NiAs-type PtSn (P63/mmc) by RPA@r²SCAN → heat of formation -0.63 eV/atom; vs experiment: formation enthalpy -117 kJ/mol (NiAs type, 298 K)
trigonal RbScHgBr$_6$ (P312) by MACE-MPA-0 (machine-learned potential) → K$_0$ 10 GPa
monoclinic V$_4$Mo$_2$N$_3$ (C2) by r²SCAN (remark: without LO-TO splitting) → ω$_{max}$(Γ) 666 1/cm
RhBiS (P213) by HSE06 → heat of formation -0.59 eV/atom
CaThF6 (Fm-3m) by HISS → single-crystal elastic constant C44 7.05 GPa, Poisson's ratio (Voigt–Reuss–Hill average) 0.330
orthorhombic MgZn$_2$Al$_3$ (Cmmm), lattice fixed to that of MgZn$_2$Ga$_3$ by PET-OMat-S (machine-learned potential) → minimum optical phonon frequency ω$_{min}$ at the Γ point (imaginary modes negative) 82.40 1/cm
tetragonal AlHf$_4$N$_4$ (I4/m), external pressure of 8 GPa by PBEsol → minimum optical phonon frequency ω$_{min}$ at the Γ point (imaginary modes negative) 137.8 1/cm
antiperovskite Lu$_3$AlC by PBEsol (remark: without LO-TO splitting) → ω$_{max}$(Γ) 377 1/cm